Simulation summary

ωB97M-V//r2SCAN+rVV10 run on fluorinated α-Al2O3 (0001) surface with an F coverage of 10.2 nm⁻², ligand transfer F* + Hhfac → hfac* + HF, which hands hfac to a top Al atom (originally bonded to 2 O and 2 F), lateral cell area of 1.37 nm² (remark: r2SCAN+rVV10 missed its lab check on barriers; the starting site has a lower form) finished: activation energy Ea, referenced to the adsorbed state = 0.69 eV, energy of the transition state relative to the isolated reactants = -0.59 eV, reverse activation barrier relative to the adsorbed products = 0.39 eV, Ea,overall (largest rise from any state to a later one, incl. desorption) = 0.69 eV
RPBE//r2SCAN+rVV10 run on H-passivated Si(100)-(2×1), each dimer atom bonded to one H, reaction Si-H* + MoCl5 → Si-MoCl4* + HCl (ligand exchange on a hydrogen-ended surface), 1.18 nm² slab cell (remark: not checked against measurements) finished: Ea (relative to the adsorbed state) = 0.95 eV, apparent activation energy (TS relative to the separated reactants) = 1.50 eV, Ea,rev (from adsorbed products) = 0.62 eV, Ea,overall incl. desorption (largest energy increase from any state to a later one) = 1.50 eV
HSE06-D3(BJ)//r2SCAN+rVV10 run on α-cristobalite SiO2(101) with 4.9 Si-H per nm², etch step (*O)3SiH + HF(g) + NH3(g) → (*O)3SiF + H2(g) + NH3(g) (HF replacing H, with NH3 as the proton's relay), periodic slab with a lateral area of 1.63 nm² (remark: r2SCAN+rVV10 missed its lab check on barriers; a higher saddle may lie on the way; the saddle covers only a later part of the step) finished: forward barrier from the adsorbed state = 0.74 eV, E(TS) − E(separated reactants) = -0.16 eV
optB88-vdW//r2SCAN+rVV10 run on amorphous HfO2 with 6.7 OH/nm², reaction SiH4 → SiH3* + H*, lateral cell area: 1.19 nm² (remark: r2SCAN+rVV10 missed its lab check on barriers; a higher saddle may lie on the way; one patch of a glass that a learned potential made; other bonds change too; the saddle covers only part of the step) finished: activation energy Ea referenced to the adsorbed state = 0.95 eV, apparent barrier (transition state vs. separated reactants) = 0.51 eV
r2SCAN+rVV10 run on F/NH-terminated β-Si3N4(0001) (6.0 F/nm², 6.0 NH/nm²), etch step (*N)2(*NH)SiF + H2O(g) → (*N)2SiF(OH)···*NH2 (H2O adding across the Si-N back bond (to *NH)), periodic slab with a lateral area of 1.50 nm² (remark: this method missed its lab check on barriers) finished: forward barrier from the adsorbed state = 1.62 eV, E(TS) − E(separated reactants) = 1.17 eV, energy barrier for the reverse reaction = 0.63 eV
HSE06-D3(BJ)//r2SCAN+rVV10 run on H-covered Si(001)-2×1, strained by +3.0% in its plane, reaction Ge (second layer) + Si (top layer) → Ge (top layer) + Si (second layer) (direct exchange between the top two layers; the two bonded atoms swap places directly, with no adatom or vacancy to help), 2.51 nm² cell (remark: not checked against measurements) finished: activation energy = 3.65 eV, activation energy for the back reaction = 3.53 eV
HSE06-D3(BJ)//r2SCAN+rVV10 run on (100) face of ZnCl2 in the δ phase, ligand transfer Cl* + Al(CH3)3 → CH3* + AlCl(CH3)2, which hands CH3 to a top Zn atom (originally bonded to 4 Cl), lateral cell area of 1.82 nm² (remark: r2SCAN+rVV10 missed its lab check on barriers) finished: activation energy Ea, referenced to the adsorbed state = 0.47 eV, energy of the transition state relative to the isolated reactants = -0.10 eV, reverse activation barrier relative to an intermediate = 0.05 eV, Ea,overall (largest rise from any state to a later one, incl. desorption) = 1.06 eV